First-principles data

Al2O2Se in I4/mmm was studied in SevenNet-0 (machine-learned potential), where its C11 equals 221.2 GPa, its C12 equals 106.9 GPa, its C13 equals 21.31 GPa, its C33 equals 221.3 GPa and its C44 equals -40.80 GPa.
VCrB7C in Pm (under biaxial strain of +1.5% in the (001) plane) was studied in AM05, where its calculated band gap Eg equals 0.0 eV.